Relaxed structures from a DFT study of Ga on Al's site near the interface of Al2O3 on Al0.25Ga0.75N(0001)

They can include metastable forms and reference structures, such as a clean host or a free molecule. Learned potentials proposed many of the starting structures, and made any amorphous part.

A periodic cell (Al71Ga56H4N75O79), relaxed in r2SCAN:
285
Lattice="11.4785 0 0 -0.4415 11.47 0 -0.3357 -0.4538 23.5157" pbc="T T T"
N 3.497 0.903 0.036
N 5.587 3.184 0.064
N 2.524 4.019 0.135
N 10.947 4.803 0.114
N 7.842 5.499 0.077
N 0.8 10.104 0.092
N 0.357 1.693 0.205
N 8.725 2.402 0.159
N 4.707 6.292 0.237
N 6.925 8.598 0.191
N 6.533 0.167 0.318
N 1.73 7.09 0.295
N 10.04 7.854 0.343
N 3.944 9.327 0.259
N 9.113 10.931 0.325
Al 5.177 1.465 0.739
Ga 2.182 2.191 0.727
Ga 7.351 3.724 0.7
Ga 10.477 3.013 0.751
Ga 4.321 4.462 0.784
Ga 1.213 5.265 0.814
Ga 9.569 6.006 0.813
Ga 6.541 6.77 0.791
Ga 2.571 10.634 0.764
Ga 10.953 11.352 0.815
Al 8.281 0.723 0.882
Al 3.48 7.58 0.862
Ga 0.354 8.363 0.865
Ga 8.664 9.104 0.905
Al 5.661 9.838 0.856
N 5.169 1.393 2.683
N 2.148 2.172 2.706
N 10.511 2.973 2.707
N 7.396 3.728 2.698
N 4.31 4.489 2.742
N 6.519 6.8 2.745
N 3.391 7.561 2.747
N 5.655 9.893 2.747
N 2.548 10.671 2.729
N 8.235 0.684 2.761
N 1.231 5.307 2.768
N 9.606 6.015 2.769
N 0.388 8.309 2.805
N 8.719 9.095 2.822
N 10.941 11.376 2.758
Al 6.498 0.183 3.341
Al 3.438 0.934 3.337
Ga 5.636 3.192 3.325
Ga 2.54 3.977 3.347
Ga 3.864 9.367 3.35
Ga 0.36 1.702 3.355
Ga 8.732 2.475 3.355
Ga 10.943 4.748 3.383
Ga 7.827 5.503 3.362
Ga 4.747 6.284 3.355
Al 1.675 7.046 3.382
Ga 10.062 7.809 3.384
Ga 6.946 8.582 3.406
Ga 0.803 10.119 3.397
Ga 9.158 10.894 3.395
N 6.516 0.174 5.242
N 3.399 0.892 5.255
N 0.306 1.719 5.314
N 8.779 2.472 5.315
N 5.641 3.209 5.284
N 2.537 3.972 5.301
N 10.92 4.701 5.344
N 7.805 5.54 5.316
N 4.791 6.311 5.314
N 1.658 7.031 5.28
N 10.027 7.835 5.337
N 3.834 9.384 5.302
N 0.819 10.124 5.345
N 9.166 10.835 5.348
N 6.983 8.558 5.358
Ga 8.28 0.676 5.923
Ga 5.17 1.423 5.899
Ga 2.092 2.185 5.941
Al 10.499 2.953 5.947
Ga 7.412 3.728 5.916
Ga 4.315 4.501 5.886
Ga 1.215 5.249 5.948
Ga 9.599 6.021 5.918
Al 6.525 6.802 5.909
Ga 3.425 7.577 5.912
Ga 0.339 8.324 5.934
Al 8.727 9.082 5.929
Ga 5.628 9.864 5.912
Al 2.545 10.628 5.922
Ga 11.383 -0.085 5.958
N 4.267 4.485 7.828
N 6.53 6.8 7.798
N 8.743 9.092 7.826
N 2.559 10.597 7.822
N -0.065 -0.059 7.918
N 8.281 0.699 7.882
N 5.154 1.434 7.85
N 2.052 2.215 7.92
N 10.493 2.895 7.858
N 7.436 3.691 7.871
N 1.246 5.214 7.926
N 9.61 6.003 7.862
N 3.43 7.615 7.866
N 0.34 8.307 7.884
N 5.58 9.868 7.861
Ga 5.626 3.223 8.429
Ga 4.754 6.289 8.406
Ga 6.954 8.61 8.44
Ga 6.5 0.183 8.495
Ga 3.389 0.909 8.505
Al 0.325 1.679 8.537
Al 8.745 2.439 8.461
Al 2.57 3.956 8.468
Ga 10.898 4.71 8.499
Ga 7.833 5.515 8.467
Ga 1.675 7.043 8.492
Ga 10.047 7.785 8.496
Al 3.851 9.372 8.463
Ga 0.8 10.087 8.53
Ga 9.188 10.878 8.497
N 8.773 2.453 10.345
N 4.762 6.263 10.327
N 5.602 3.249 10.366
N 2.654 3.959 10.377
N 7.802 5.524 10.42
N 10.044 7.749 10.442
N 6.924 8.687 10.379
N 3.848 9.407 10.358
N 9.206 10.873 10.445
N 6.46 0.194 10.455
N 3.36 0.868 10.477
N 0.296 1.67 10.488
N 10.866 4.686 10.474
N 1.692 7.014 10.466
N 0.836 10.03 10.497
Ga 7.4 3.698 10.912
Ga 1.233 5.181 10.86
Ga 3.491 7.591 10.948
Ga 5.119 1.492 11.011
Al 10.452 2.917 11.042
Al 4.384 4.54 10.962
Ga 6.493 6.854 10.959
Ga 8.735 9.098 10.989
Al 5.583 9.906 10.989
Ga 8.274 0.674 11.067
Ga 2.079 2.21 11.054
Ga 0.329 8.234 11.115
Al 2.54 10.578 11.108
Ga -0.07 -0.194 11.181
Ga 9.531 6.001 11.168
H 8.307 0.675 12.602
O 7.334 3.329 12.742
O 4.772 4.731 12.724
O 1.176 4.948 12.684
O 6.575 7.334 12.733
O 3.902 7.492 12.749
O 5.318 9.936 12.73
O 4.729 1.976 12.837
O 9.04 8.95 12.819
O 10.404 2.95 12.871
O 2.558 10.732 12.905
O 1.862 2.388 12.976
O 8.981 6.104 13.005
O 0.195 7.808 12.989
O -0.277 10.719 12.994
Al 5.69 3.337 13.613
Al 0.517 3.544 13.645
Al 8.135 7.637 13.555
Al 4.052 6.029 13.728
Al 0.852 6.336 13.73
Al 5.312 8.329 13.685
Al 8.757 2.833 13.752
Al 4.14 10.773 13.848
Al 10.538 9.166 13.919
Al 3.307 2.125 13.968
Al 1.127 11.061 14.194
O -0.363 5.306 14.534
O 2.465 6.141 14.549
O 8.706 1.271 14.642
O 5.571 0.402 14.831
O 4.145 3.49 14.819
Al 9.345 5.699 14.776
O 6.951 8.567 14.752
O 5.082 6.758 14.932
O 4.238 9.316 14.86
O 3.14 0.621 14.96
O 9.001 3.965 15.037
O 9.592 7.592 14.992
O 0.676 9.451 15.007
O 0.499 0.734 15.128
O 6.691 2.905 15.08
O 9.463 10.198 15.131
Al 10.202 0.45 15.277
O 0.909 3.37 15.376
Al 7.06 1.085 15.465
O 7.545 5.876 15.576
Al 7.977 9.571 15.844
Al 6.493 7.248 16.011
Al 7.484 4.144 16.166
Al -0.05 4.835 16.284
Al 2.529 6.399 16.293
Al 4.521 0.767 16.36
Al 0.824 8.436 16.424
O 7.241 11.018 16.443
O 0.772 6.526 16.459
Al 0.599 1.975 16.577
Al 4.328 3.849 16.556
Al 4.05 9.088 16.56
O 10.334 1.398 16.745
O 2.574 8.131 16.742
O 9.85 5.702 16.813
Al 9.569 7.466 16.937
O 7.954 8.2 16.986
O 6.143 1.371 17.052
O 3.787 2.269 17.124
O 5.906 4.413 17.203
O 3.197 5.098 17.228
O 5.308 7.962 17.215
O 10.809 8.736 17.305
O 3.939 10.691 17.293
O -0.076 3.541 17.541
O 8.494 3.739 17.649
Al 9.56 2.391 17.948
Al 7.084 0.279 17.978
O 1.504 1.384 18.055
O 8.469 1.093 18.628
Al 9.081 5.243 18.584
Al 3.284 2.272 18.828
O 1.906 9.943 18.785
O 9.672 7.075 18.857
Al 5.112 7.55 18.941
Al 5.886 4.525 19.03
Al 10.302 9.265 18.953
O 5.816 10.666 19.094
O -0.613 10.956 19.137
Al 1.54 -0.019 19.189
O 2.135 3.628 19.245
O 4.647 5.886 19.244
O 8.683 10.027 19.225
Al 3.81 10.483 19.195
Al 0.299 3.377 19.327
Al 2.911 5.256 19.265
O 1.613 6.547 19.271
O 10.538 2.096 19.433
O 3.778 8.585 19.351
O 4.808 3.182 19.532
O 10.631 4.843 19.529
Al 9.842 0.402 19.551
O 3.397 0.642 19.566
O 7.513 5.103 19.577
Al 1.952 8.352 19.585
Al -0.231 6.596 19.726
Al 7.074 9.615 19.717
O 6.533 7.987 19.808
O 0.098 8.432 19.913
O 1.514 -0.257 21.119
O 6.714 1.999 21.231
O 0.545 3.523 21.218
O 3.018 5.105 21.186
O 3.878 10.501 21.19
O 9.302 0.54 21.28
Al 5.225 2.856 21.433
O 5.774 4.682 21.445
O 1.991 8.529 21.407
O 3.421 2.262 21.496
O 8.926 3.769 21.477
Al 7.576 5.044 21.525
O 10.813 6.302 21.477
O 7.23 9.68 21.493
Al 3.17 0.418 21.564
O 8.024 6.836 21.616
O 4.835 7.543 21.625
O 10.032 9.208 21.633
Al 10.587 4.467 21.707
Al 0.473 9.558 21.667
Al 8.331 2.042 21.781
Al 2.236 3.592 21.765
Al 6.628 7.991 21.755
Al 4.463 5.815 21.895
Al 3.642 8.893 21.899
Al 9.624 7.473 22.036
Al 8.743 10.402 22.019
H 0.029 1.204 22.699
H 6.224 -0.302 22.808
H 1.364 6.67 22.79

A periodic cell (Al141Ga113H8N150O158), relaxed in HSE06:
570
Lattice="11.037 11.47 0 -11.92 11.47 0 -0.3357 -0.4538 23.5157" pbc="T T T"
N -8.433 12.356 0.019
N 3.048 12.358 0.024
N -6.348 14.65 0.049
N 2.526 3.999 0.122
N -0.532 4.795 0.119
N -3.64 5.496 0.075
N 0.797 10.092 0.069
N 5.132 14.651 0.051
N 2.084 15.471 0.124
N -0.973 16.265 0.12
N -4.081 16.966 0.075
N 0.356 21.562 0.068
N 0.353 1.683 0.207
N 4.707 6.29 0.213
N -4.563 8.594 0.192
N 6.918 8.594 0.193
N -0.088 13.154 0.208
N -3.2 13.87 0.161
N 8.279 13.869 0.16
N 4.264 17.761 0.211
N 1.731 7.082 0.286
N -1.442 7.846 0.328
N -7.537 9.33 0.257
N 3.944 9.33 0.258
N -2.367 10.922 0.33
N 9.111 10.923 0.332
N -5.389 11.634 0.324
N 6.09 11.635 0.326
N 1.289 18.553 0.287
N -1.883 19.315 0.331
Al -6.751 12.93 0.731
Al 4.729 12.93 0.734
Ga -9.741 13.65 0.727
Ga 1.738 13.651 0.728
Ga -4.577 15.19 0.692
Ga 6.903 15.19 0.692
Ga -1.006 3.007 0.756
Ga 1.218 5.254 0.807
Ga -1.911 6.001 0.81
Ga -4.945 6.764 0.784
Ga -8.917 10.625 0.762
Ga 2.563 10.625 0.762
Ga -0.527 11.341 0.811
Ga -1.448 14.477 0.756
Ga -7.605 15.934 0.771
Ga 3.874 15.935 0.772
Ga 0.776 16.726 0.808
Ga -2.353 17.471 0.811
Ga -5.385 18.235 0.785
Ga -0.968 22.811 0.812
Al 3.483 7.575 0.851
Ga 0.351 8.353 0.855
Ga -2.817 9.094 0.9
Ga 8.663 9.095 0.902
Al -5.819 9.837 0.865
Al 5.661 9.837 0.866
Al -3.642 12.189 0.884
Al 7.838 12.189 0.886
Al 3.04 19.045 0.852
Ga -0.09 19.824 0.857
N -0.969 2.971 2.71
N 4.309 4.491 2.731
N -4.963 6.799 2.74
N 6.516 6.8 2.74
N 3.392 7.562 2.738
N -8.934 10.67 2.724
N 2.545 10.67 2.723
N -6.756 12.865 2.676
N 4.724 12.865 2.678
N -9.773 13.64 2.704
N 1.706 13.641 2.704
N -1.411 14.441 2.709
N -4.529 15.197 2.692
N 6.95 15.197 2.692
N 3.867 15.962 2.731
N 2.951 19.032 2.739
N 1.233 5.303 2.76
N -1.873 6.014 2.766
N 0.387 8.308 2.796
N -2.76 9.091 2.817
N 8.719 9.091 2.819
N -5.826 9.892 2.751
N 5.654 9.892 2.752
N -0.536 11.372 2.753
N 10.942 11.372 2.755
N -3.685 12.153 2.763
N 7.794 12.154 2.765
N 0.792 16.774 2.762
N -2.314 17.485 2.767
N -0.054 19.779 2.798
Ga 2.543 3.977 3.346
Ga -7.617 9.368 3.349
Ga 3.862 9.367 3.348
Al -5.424 11.654 3.339
Al 6.055 11.654 3.34
Al -8.483 12.402 3.338
Al 2.995 12.402 3.338
Ga -6.288 14.665 3.321
Ga 5.191 14.665 3.322
Ga 2.102 15.447 3.346
Ga 0.359 1.699 3.356
Ga -0.535 4.748 3.381
Ga -3.653 5.504 3.358
Ga 4.746 6.284 3.354
Al 1.676 7.045 3.375
Ga -1.416 7.807 3.382
Ga -4.532 8.58 3.405
Ga 6.947 8.58 3.407
Ga 0.803 10.117 3.398
Ga -2.321 10.89 3.393
Ga 9.158 10.89 3.395
Ga -0.082 13.169 3.355
Ga -3.192 13.947 3.354
Ga 8.288 13.947 3.355
Ga -0.977 16.218 3.382
Ga -4.095 16.974 3.359
Ga 4.305 17.755 3.354
Al 1.234 18.516 3.377
Ga -1.858 19.277 3.384
Ga 0.362 21.587 3.4
N -5.403 11.65 5.24
N 6.077 11.649 5.242
N 0.309 1.723 5.315
N -2.699 2.477 5.315
N 2.54 3.977 5.299
N -0.555 4.707 5.341
N -3.671 5.544 5.313
N -6.688 6.315 5.312
N 4.791 6.315 5.312
N 1.662 7.035 5.275
N -1.447 7.838 5.334
N -7.643 9.388 5.3
N 3.836 9.388 5.3
N -10.657 10.128 5.345
N 0.822 10.128 5.343
N -2.31 10.84 5.346
N 9.169 10.84 5.348
N -8.519 12.368 5.256
N 2.96 12.368 5.255
N -0.133 13.193 5.313
N -3.141 13.947 5.314
N -6.28 14.685 5.281
N 5.2 14.685 5.281
N 2.099 15.447 5.299
N -0.996 16.178 5.342
N -4.113 17.015 5.313
N 1.22 18.506 5.276
N -1.888 19.309 5.335
N -4.494 8.563 5.357
N 6.985 8.563 5.358
Ga 2.093 2.193 5.945
Al -0.978 2.959 5.946
Ga -4.067 3.734 5.917
Ga 4.316 4.507 5.89
Ga 1.219 5.254 5.949
Ga -1.878 6.026 5.92
Al -4.952 6.806 5.909
Al 6.527 6.806 5.91
Ga -8.053 7.583 5.915
Ga 3.426 7.582 5.914
Ga 0.344 8.327 5.934
Al -2.748 9.086 5.928
Al 8.732 9.086 5.931
Ga -5.85 9.87 5.912
Ga 5.629 9.869 5.913
Al -8.931 10.633 5.924
Al 2.548 10.633 5.922
Ga -3.638 12.151 5.922
Ga 7.841 12.151 5.924
Ga -6.748 12.9 5.9
Ga 4.731 12.9 5.899
Ga 1.652 13.663 5.943
Al -1.42 14.429 5.944
Ga -4.509 15.204 5.916
Ga 3.875 15.977 5.89
Ga 0.778 16.724 5.949
Ga -2.319 17.497 5.921
Ga -0.097 19.798 5.936
Ga -0.093 -0.08 5.962
Ga -0.534 11.39 5.959
N 4.268 4.497 7.832
N -4.947 6.808 7.797
N 6.532 6.809 7.798
N -2.728 9.1 7.824
N 8.752 9.101 7.828
N -8.913 10.609 7.825
N 2.566 10.609 7.823
N 3.827 15.967 7.832
N -0.058 -0.049 7.921
N 2.057 2.229 7.924
N -0.981 2.907 7.858
N -4.042 3.702 7.87
N 1.25 5.227 7.926
N -1.862 6.013 7.862
N -8.047 7.624 7.868
N 3.432 7.624 7.867
N 0.347 8.316 7.883
N -5.895 9.879 7.86
N 5.584 9.878 7.861
N -0.5 11.421 7.917
N -3.638 12.178 7.881
N 7.842 12.177 7.884
N -6.762 12.918 7.852
N 4.717 12.918 7.851
N 1.616 13.7 7.92
N -1.423 14.378 7.856
N -4.485 15.172 7.869
N 0.809 16.698 7.926
N -2.303 17.484 7.863
N -0.094 19.787 7.886
Ga -6.721 6.3 8.413
Ga 4.757 6.3 8.414
Ga -4.519 8.62 8.435
Ga 6.96 8.62 8.436
Ga -6.295 14.707 8.438
Ga 5.185 14.707 8.437
Al 0.329 1.691 8.542
Al -2.73 2.451 8.458
Al 2.571 3.972 8.479
Ga -0.573 4.72 8.503
Ga -3.639 5.525 8.466
Ga 1.679 7.054 8.504
Ga -1.423 7.795 8.499
Al -7.623 9.38 8.466
Al 3.856 9.38 8.465
Ga -10.67 10.096 8.534
Ga 0.808 10.096 8.529
Ga -2.286 10.888 8.493
Ga 9.194 10.888 8.499
Ga -5.421 11.664 8.499
Ga 6.058 11.664 8.499
Ga -8.525 12.393 8.508
Ga 2.953 12.394 8.505
Al -0.112 13.163 8.537
Al -3.173 13.921 8.456
Al 2.13 15.442 8.477
Ga -1.014 16.19 8.502
Ga -4.08 16.995 8.466
Ga 1.237 18.525 8.505
Ga -1.863 19.265 8.503
N -2.702 2.473 10.342
N -6.709 6.28 10.333
N 4.77 6.28 10.335
N -3.143 13.944 10.339
N 2.652 3.982 10.391
N -3.668 5.539 10.415
N -1.418 7.761 10.446
N -4.541 8.701 10.369
N 6.939 8.701 10.371
N -7.625 9.416 10.363
N 3.855 9.416 10.362
N -2.266 10.886 10.439
N 9.216 10.886 10.447
N -6.317 14.743 10.375
N 5.163 14.743 10.374
N 2.211 15.452 10.389
N -4.109 17.009 10.415
N 0.304 1.684 10.495
N -0.604 4.701 10.475
N 1.695 7.029 10.478
N -10.628 10.045 10.501
N 0.851 10.045 10.494
N -5.459 11.678 10.461
N 6.02 11.679 10.461
N -8.552 12.363 10.478
N 2.926 12.365 10.475
N -0.138 13.157 10.488
N -1.044 16.171 10.474
N 1.253 18.5 10.479
N -1.857 19.232 10.451
Ga -4.073 3.718 10.916
Ga 1.233 5.201 10.891
Ga -4.515 15.188 10.914
Ga 0.793 16.671 10.888
Al -1.021 2.935 11.041
Al 4.383 4.564 10.987
Ga -4.974 6.869 10.957
Ga 6.505 6.869 10.957
Ga -7.982 7.599 10.968
Ga 3.497 7.599 10.969
Ga -2.732 9.109 10.992
Ga 8.748 9.109 10.998
Al -5.885 9.91 10.985
Al 5.594 9.911 10.984
Ga -6.796 12.985 11.024
Ga 4.682 12.986 11.023
Al -1.462 14.405 11.038
Al 3.942 16.033 10.984
Ga 2.085 2.232 11.064
Ga 0.339 8.255 11.134
Al -8.925 10.603 11.108
Al 2.554 10.604 11.1
Ga -3.637 12.161 11.051
Ga 7.841 12.161 11.054
Ga 1.643 13.702 11.062
Ga -0.101 19.726 11.143
Ga -1.941 6.014 11.17
Ga -11.978 11.287 11.182
Ga -0.502 11.292 11.165
Ga -2.381 17.482 11.168
H -3.596 12.192 12.591
H 7.877 12.188 12.594
O 1.151 4.989 12.721
O -4.872 7.352 12.721
O 6.608 7.352 12.722
O -6.146 9.909 12.725
O 5.334 9.91 12.725
O -4.584 14.838 12.747
O 6.895 14.838 12.749
O 0.718 16.459 12.718
O -7.596 7.481 12.77
O 3.884 7.484 12.771
O -2.405 8.96 12.814
O -7.178 13.491 12.844
O 4.299 13.493 12.844
O -7.185 16.232 12.755
O 4.295 16.23 12.751
O -2.842 20.429 12.82
O -1.072 2.978 12.868
O -8.886 10.787 12.904
O 2.595 10.796 12.896
O -1.514 14.447 12.865
O 1.881 2.427 12.989
O -2.473 6.114 13.005
O 0.228 7.867 13.031
O -0.245 10.747 12.97
O 1.435 13.892 12.988
O -2.912 17.582 13.004
O -0.2 19.343 13.046
O -0.679 22.198 12.989
Al -3.315 7.65 13.556
Al -6.227 14.852 13.627
Al 5.253 14.853 13.627
Al -3.753 19.117 13.555
Al 0.515 3.556 13.665
Al -6.15 8.296 13.691
Al 5.331 8.297 13.691
Al -3.163 14.318 13.745
Al 0.069 15.033 13.666
Al -2.722 2.851 13.75
Al 3.997 6.046 13.798
Al 0.834 6.373 13.783
Al -7.313 10.735 13.832
Al 4.167 10.739 13.829
Al 3.556 17.512 13.794
Al 0.398 17.84 13.783
Al -0.899 9.204 13.923
Al -1.337 20.663 13.944
Al -8.589 13.626 13.981
Al 2.888 13.632 13.981
Al -10.335 11.152 14.188
Al 1.142 11.174 14.159
O -0.367 5.369 14.605
O 2.411 6.171 14.648
O -3.222 12.748 14.621
O 8.256 12.749 14.622
O -0.803 16.82 14.593
O 1.973 17.638 14.646
Al -2.148 5.709 14.795
O -4.508 8.563 14.75
O 6.978 8.562 14.751
O -6.366 11.866 14.814
O 5.109 11.871 14.815
O -7.762 14.987 14.848
O 3.715 14.992 14.847
Al -2.583 17.173 14.792
O -6.369 6.781 14.909
O 5.112 6.785 14.913
O -7.231 9.306 14.864
O 4.253 9.31 14.863
O -1.899 7.601 14.993
O 0.74 9.634 15.038
O -8.809 12.149 14.989
O 2.666 12.153 14.986
O -2.891 15.423 15.047
O -2.316 19.068 14.985
O 0.449 0.8 15.066
O -2.451 3.957 15.051
O -1.995 10.195 15.101
O 9.487 10.195 15.113
O 0.007 12.259 15.073
O -5.219 14.378 15.081
O 6.259 14.379 15.082
O 0.309 21.118 15.123
Al -1.748 11.915 15.26
Al 9.734 11.917 15.258
O 0.84 3.355 15.399
Al -4.866 12.55 15.432
Al 6.611 12.552 15.434
O 0.401 14.815 15.399
O -3.957 5.849 15.537
O -4.392 17.319 15.53
Al -3.459 9.536 15.835
Al 8.019 9.541 15.838
Al -4.967 7.24 16.006
Al 6.524 7.239 16.004
Al -3.973 4.137 16.184
Al -4.411 15.605 16.18
Al -0.12 4.746 16.331
Al -0.557 16.206 16.327
Al 2.364 6.332 16.423
O -4.192 11.006 16.404
O 7.277 11.006 16.404
Al -7.396 12.216 16.353
Al 4.08 12.22 16.354
Al 1.919 17.815 16.417
Al 0.552 1.932 16.558
Al -7.448 9.025 16.552
Al 4.059 9.026 16.553
Al 0.113 13.395 16.561
Al -7.559 15.316 16.59
Al 3.914 15.324 16.59
O -8.964 8.097 16.727
O -1.164 1.286 16.778
O -1.731 5.69 16.826
O 2.573 8.07 16.753
Ga 0.988 9.129 16.76
O -1.605 12.753 16.78
O -2.168 17.157 16.815
Al 0.55 20.577 16.772
O 0.749 6.139 16.879
Al -1.855 7.467 16.919
O 0.304 17.605 16.864
Al -2.267 18.937 16.906
O -3.509 8.171 16.982
O -5.758 12.797 17.031
O 5.716 12.799 17.033
O -3.921 19.641 16.974
O -8.096 13.722 17.138
O 3.378 13.728 17.138
O -6.174 7.94 17.221
O 5.336 7.949 17.227
O -5.982 15.877 17.231
O 5.491 15.878 17.234
O 3.273 5.094 17.29
O -0.739 8.804 17.317
O -7.525 10.655 17.297
O 3.956 10.655 17.297
O 2.83 16.579 17.288
O -1.11 20.243 17.302
O -0.203 3.412 17.555
O -0.642 14.879 17.555
O -2.985 3.7 17.67
O -3.423 15.172 17.666
Al -4.748 11.749 17.927
Al 6.724 11.748 17.929
Al -1.865 2.382 17.953
O -10.411 12.797 18
O 1.066 12.792 18.006
Al -2.304 13.853 17.953
O -9.915 9.803 18.362
O 1.602 9.816 18.424
Al -2.399 5.239 18.566
O -3.429 12.573 18.649
O 8.048 12.568 18.646
Al -2.838 16.713 18.558
Al -8.656 13.7 18.814
Al 2.83 13.706 18.819
O -1.763 7.104 18.873
Al -6.417 7.583 18.945
Al 5.073 7.58 18.946
O -2.194 18.578 18.859
Al -1.213 9.211 19.006
Al -1.643 20.679 18.975
O -5.581 10.708 19.087
O 5.896 10.702 19.088
Al -10.402 11.384 19.102
Al 1.077 11.395 19.127
Al -6.03 16.012 19.051
Al 5.445 16.015 19.053
O 2.105 3.586 19.223
Al 2.93 5.213 19.247
O -2.805 10.025 19.236
O 8.68 10.014 19.224
Al -7.4 10.567 19.212
Al 4.071 10.562 19.215
O -0.635 10.922 19.207
O 1.665 15.061 19.219
Al 2.482 16.691 19.246
O -1.078 22.392 19.184
Al 0.275 3.36 19.339
O 4.651 5.916 19.298
O -7.743 8.73 19.265
O 3.751 8.72 19.284
Al -0.165 14.833 19.338
O 4.204 17.389 19.303
O 1.685 6.553 19.369
O 1.238 18.032 19.358
O -0.926 2.06 19.482
O -0.838 4.837 19.504
Al 1.95 8.353 19.542
O -8.527 11.992 19.471
O 2.958 12.003 19.483
O -1.366 13.533 19.484
O -7.136 14.664 19.533
O 4.343 14.665 19.536
O -1.278 16.31 19.499
Al 1.496 19.836 19.529
O -3.955 5.113 19.581
Al -2.078 11.865 19.574
Al 9.4 11.86 19.569
O -4.392 16.585 19.577
Al -0.187 6.568 19.696
Al -4.383 9.609 19.737
Al 7.102 9.605 19.734
Al -0.63 18.041 19.696
O -4.997 8.018 19.815
O 6.492 8.012 19.819
O 0.116 8.418 19.956
O -0.33 19.897 19.958
O -10.341 11.122 21.02
O 1.139 11.131 21.037
O 0.541 3.524 21.223
O 3.046 5.033 21.178
O -7.503 10.527 21.192
O 3.975 10.528 21.196
O -5.214 13.473 21.23
O 6.265 13.474 21.232
O 0.101 14.998 21.221
O 2.596 16.51 21.177
O -9.439 8.586 21.348
O -2.64 11.999 21.298
O 8.839 11.996 21.294
O 2.041 8.584 21.357
O -8.519 13.668 21.431
O 2.961 13.675 21.438
Al -6.703 14.325 21.421
Al 4.777 14.327 21.426
O -6.133 16.148 21.428
O 5.341 16.149 21.431
O -2.553 3.764 21.483
Al -3.898 5.042 21.52
O -0.674 6.283 21.461
O -4.256 9.674 21.506
O 7.227 9.674 21.504
O -2.993 15.235 21.483
Al -4.337 16.512 21.518
O -1.115 17.755 21.459
O -3.472 6.841 21.611
O -6.666 7.556 21.605
O 4.818 7.552 21.609
O -1.464 9.194 21.619
Al 0.472 9.52 21.635
Al -8.743 11.842 21.55
Al 2.741 11.847 21.557
O -3.909 18.309 21.613
O -1.904 20.664 21.63
Al 0.026 20.987 21.632
Al -0.894 4.461 21.715
Al -1.335 15.933 21.717
Al 2.235 3.551 21.752
Al -4.866 7.99 21.762
Al 6.618 7.989 21.762
Al -3.599 13.509 21.781
Al 7.881 13.507 21.78
Al 1.793 15.026 21.755
Al 4.464 5.808 21.862
Al -7.818 8.92 21.905
Al 3.666 8.919 21.905
Al 4.017 17.281 21.859
Al -1.86 7.455 22.017
Al -2.741 10.393 22.026
Al 8.74 10.393 22.029
Al -2.299 18.927 22.02
H 0.011 1.208 22.704
H -0.429 12.678 22.704
H 1.366 6.653 22.783
H -5.696 11.16 22.816
H 5.783 11.161 22.817
H 0.923 18.123 22.784
